DFT results

Task: estimate the r2SCAN+rVV10//rev-vdW-DF2 result for the reaction NH2NH* → NH2N* + H* on Rh(100) (remark: the same calculation in rev-vdW-DF2 missed its lab check).
Answer: intrinsic activation energy of the surface step, from the adsorbed reactant 1.15 eV